Simulation summary

| crystal | symmetry | case | theory | result |
|---|---|---|---|---|
| Ga₃AlAs₄ | Pm | - | PBEsol | directional harmonic mean hole mass ⟨1/mh*⟩⁻¹ 0.126 mₑ |
| GaAlNAs | R3m | S atom occupying an As lattice site, substitution level 1/7 | PBE | DOS near EF (about ±0.4 eV) 0.096 states/eV per atom |